First-principles data

Within PBEsol, the (010) surface plane of WV9 [P21/m] (4.2 Å thick film) is found to have a density of electronic states g(E) within roughly 0.2 eV on either side of the Fermi level of 1.644 states/eV per atom. Cr2TaS6 [P-31m] was studied in rev-vdW-DF2, where its V/N equals 18.2 Å³ per atom. Within TM, tetragonal AlPt3 [P4/mbm] is found to have a V/N of 14.5 Å³ per atom. Neutral interstitial antimony in Rh4ZrLa2Sb3 [P-4m2] (30-atom simulation cell) was studied in r2SCAN, where its largest atomic shift in the host crystal equals 2.522 Å. Ni5Sn [R32] was studied in LDA (remark: doubtful: the average over energy may be far from the value at the Fermi level itself, and can even change the other way), where its density of electronic states g(E) within roughly 0.4 eV on either side of the Fermi level equals 1.518 states/eV per atom. Within sX-LDA, PbCdSnS3 [P3m1] is found to have a calculated lowest direct bandgap of 0.631 eV. The (010) surface plane of Sn3Ir2 [C2/c] (9.0 Å thick film) was studied in PBEsol, where its specific surface energy equals 1.13 J m⁻². Within PBEsol, a neutral missing platinum atom (site 2 of 4) in SnPt9Zr2 [P4/mmm] (24-atom supercell, referenced to the pure elements) is found to have a defect formation enthalpy ΔHf of 2.19 eV. Within r2SCAN, a neutral Se interstitial in KBiSSe [R3m] (28-atom cell, from the pure elements) is found to have a defect formation enthalpy ΔHf of 1.48 eV. The (101) surface plane of AlFe5Si4 [P4/mmm] (10.8 Å thick film) was studied in BEEF-vdW (remark: doubtful: it includes the strain energy of another functional's geometry), where its specific surface energy equals 2.87 J m⁻². Within optPBE-vdW, a neutral Te vacancy (site 6 of 7) in MgCd5ZnTe7 [R3m] (42-atom cell, from the pure elements) (remark: doubtful: it includes the strain energy of another functional's geometry) is found to have a defect formation enthalpy ΔHf of 1.98 eV. Ti substituting for W (site 4 of 4) in NbW7 [P4/mmm] (1 in 28) was studied in r2SCAN, where its substitution energy E_sub equals -0.34 eV.